{"formula": "(010) Ni2Pt surface", "sg": "Cmcm", "case": "d_slab = 11.0 Å", "xc": "optB88-vdW", "work function [eV]": 5.18}
{"formula": "Pt2Se3Te", "case": "neutral Pt vacancy (next to 5 Se and 1 Te) in a sheet, 24-atom cell", "xc": "HLE17", "remark": "doubtful", "work function [eV]": 6.50}